| Crystal | Case | Functional | Remark | ¹⁷O A_iso [MHz] | Anisotropic ¹⁷O hyperfine coupling constant b (A∥ = a + 2b) [MHz] |
|---|---|---|---|---|---|
| ferroelectric orthorhombic HfO2 | Ta(Hf), charge 0, spin 1/2, about C1 symmetry, nucleus: O with 1 Ta at 2.13 Å and 3 Hf at 2.13 to 2.23 Å, 2.13 Å from the atom with the most spin | r2SCAN on HSE06 geometries | the electron may be partly the host's own; in a test radical the isotropic part was over 25% off the all-electron value | -3.13 | -4.47 |